DFT results

orthorhombic Ba<sub>2</sub>OF<sub>2</sub> (Ibam) was studied in r²SCAN, where its average Bader charge of Ba equals 1.60 e, its average Bader charge of O equals -1.45 e and its average Bader charge of F equals -0.87 e.

monoclinic Y(NO<sub>3</sub>)<sub>3</sub> (yttrium trinitrate) (P2<sub>1</sub>/c) was studied in r²SCAN+rVV10, where its average Bader charge of Y equals 2.33 e, its average Bader charge of N equals 0.90 e and its average Bader charge of O equals -0.56 e.

tetragonal Ca<sub>6</sub>AgGa<sub>2</sub> (P4<sub>2</sub>/mnm) was studied in r²SCAN, where its average Bader charge of Ca equals 1.20 e, its average Bader charge of Ag equals -1.56 e and its average Bader charge of Ga equals -2.84 e.

Within r²SCAN, P21/c clinopyroxene LiScSi<sub>2</sub>O<sub>6</sub> is found to have an average Bader charge of Li of 0.91 e, an average Bader charge of Sc of 2.15 e, an average Bader charge of Si of 3.34 e and an average Bader charge of O of -1.62 e.

Within r²SCAN+rVV10, monoclinic Y<sub>3</sub>SnSe<sub>2</sub> (C2/c) is found to have an average Bader charge of Y of 1.71 e, an average Bader charge of Sn of -2.00 e and an average Bader charge of Se of -1.57 e.

Within r²SCAN+rVV10, Tl4TeBrF (P21/m) is found to have an average Bader charge of Tl of 0.57 e, an average Bader charge of Te of -0.78 e, an average Bader charge of Br of -0.70 e and an average Bader charge of F of -0.79 e.

monoclinic Rh<sub>6</sub>Ir<sub>2</sub>Cu (C2/m) was studied in r²SCAN, where its average Bader charge of Rh equals 0.01 e, its average Bader charge of Ir equals -0.18 e and its average Bader charge of Cu equals 0.28 e.

Within r²SCAN+rVV10, C24H30Fe4O14 (P-1) is found to have an average Bader charge of Fe of 1.71 e, an average Bader charge of H of 0.01 e, an average Bader charge of C of 0.44 e and an average Bader charge of O of -1.27 e.